At the r²SCAN level, Pb2Sn2SeTe3 (space group R-3m) shows a lowest zone-center optical phonon frequency (negative if imaginary) of -41.55 cm^-1. At the WC level, cubic InZnNiTi (space group F-43m) shows a lowest zone-center optical phonon frequency (negative if imaginary) of 142.8 cm^-1. According to SevenNet-l3i5 (machine-learned potential), monoclinic BiAsTe3 (space group P2_1/m) has a lowest zone-center optical phonon frequency (negative if imaginary) of 26.16 cm^-1. According to PET-OMAD-S (machine-learned potential), orthorhombic Al3TaTi2 (space group Cmmm) has a lowest zone-center optical phonon frequency (negative if imaginary) of 182.1 cm^-1.